Calculated properties

Task: estimate the r2SCAN meta-GGA result for Ti<sub>2</sub>VIn (P4/mmm).
Answer: volume 17.4 Å³/atom

Task: estimate the r2SCAN meta-GGA result for Cu<sub>3</sub>SiS<sub>4</sub> (I-42m).
Answer: volume 17.5 Å³/atom

Q: What does r2SCAN meta-GGA give for Sc<sub>4</sub>Ni<sub>2</sub>Hg<sub>5</sub> (I4/mmm)?
A: The volume is 19.7 Å³/atom.

Task: estimate the r²SCAN+U result for LiBa<sub>2</sub>ScO<sub>4</sub> (P4/mmm).
Answer: volume 17.0 Å³/atom